[r2SCAN] BiCu₆O₈ [No. 148]: largest atomic moment = 0.53 μB, magnetisation = 0.00 T, size of the spin polarisation at Fermi level = 0.00 %, lead of parallel spins over the best other order = -53 meV per magnetic atom
[r²SCAN+rVV10] NH₄Rb₄Mn₂Cl₉ [No. 119]: largest atomic moment = 4.34 μB, magnetisation = 0.00 T, lead of parallel spins over the best other order = -73 meV per magnetic atom
[HSE06+D3] Ba₂FeS₄ [No. 62]: largest atomic moment = 3.48 μB, magnetisation = 0.00 T, lead of parallel spins over the best other order = -13 meV per magnetic atom
[r²SCAN+U] MgMo₂O₅ [No. 63]: largest atomic moment = 1.01 μB, magnetisation = 0.00 T, lead of parallel spins over the best other order = -34 meV per magnetic atom
[r2SCAN] CaLaCoCuGe₂N₂ [No. 25] (remark: the magnetic order is undecided): largest atomic moment = 0.92 μB, magnetisation = 0.00 T, size of the spin polarisation at Fermi level = 0.00 %, lead of parallel spins over the best other order = -2 meV per magnetic atom
[r2SCAN] Co3CuGe4 [R3] (remark: the magnetic order is undecided): largest atomic moment = 0.36 μB, magnetisation = 0.11 T, size of the spin polarisation at Fermi level = 9 %, lead of parallel spins over the best other order = 3 meV per magnetic atom
[r2SCAN] Co₅Ni₂Pt₅ [No. 123]: largest atomic moment = 2.19 μB, magnetisation = 1.02 T, size of the spin polarisation at Fermi level = 65 %, lead of parallel spins over the best other order = 18 meV per magnetic atom
[r2SCAN] Al₉O₁₄ [No. 12] (remark: the magnetic order is undecided): largest atomic moment = 0.24 μB, magnetisation = 0.05 T, size of the spin polarisation at Fermi level = 100 %, lead of parallel spins over the best other order = 0.0 meV per magnetic atom
[r2SCAN] Ca₃EuCl₄F₄ [No. 99] (remark: the magnetic order is undecided): largest atomic moment = 6.75 μB, magnetisation = 0.38 T, lead of parallel spins over the best other order = 0.0 meV per magnetic atom
[r2SCAN] Sr₁₅Fe₂Ti₈O₃₅ [No. 15] (remark: the magnetic order is undecided): largest atomic moment = 3.21 μB, magnetisation = 0.12 T
[r2SCAN] Ba₃Au(PF₆)₈ [No. 42] (remark: the magnetic order is undecided): largest atomic moment = 0.61 μB, magnetisation = 0.01 T, lead of parallel spins over the best other order = 0.0 meV per magnetic atom
[r2SCAN] B2 VRu [No. 221]: largest atomic moment = 0.93 μB, magnetisation = 0.35 T, size of the spin polarisation at Fermi level = 70 %, lead of parallel spins over the best other order = 43 meV per magnetic atom